Calculated properties

- L10 AuCu [P4/mmm, #123]: r²SCAN (remark: not checked against measurements; the lattice has imaginary phonons at 295 K in one or more functionals) specific Sharvin conductance, (001) plane 0.876 ×10¹⁵ S/m², specific Sharvin conductance, (100) plane 0.997 ×10¹⁵ S/m², specific Sharvin conductance, (110) plane 0.944 ×10¹⁵ S/m², specific Sharvin conductance, (101) plane 0.916 ×10¹⁵ S/m², specific Sharvin conductance, (111) plane 0.963 ×10¹⁵ S/m², ballistic conductance per area, mean over all planes 0.942 ×10¹⁵ S/m²